Computed values

Crystal, Symmetry, Method, Result
CsBeVS3, Cmcm, r2SCAN, crystallographic density Dx 3.62 g cm⁻³
Sc2WTe5, #1, r2SCAN+rVV10, crystallographic density Dx 6.64 g cm⁻³; E_compound − E_competing phases 26 meV atom⁻¹; cohesion energy 4.59 eV/atom; density of states at the Fermi energy 0.14 per eV per atom
BeB2O4, #31, r2SCAN, crystallographic density Dx 3.22 g cm⁻³; E_compound − E_competing phases 86 meV atom⁻¹; cohesion energy 6.55 eV/atom
ThZr2Fe9, #166, r2SCAN, crystallographic density Dx 8.46 g cm⁻³; E_compound − E_competing phases 4 meV atom⁻¹; cohesion energy 5.05 eV/atom; density of states at the Fermi energy 0.54 per eV per atom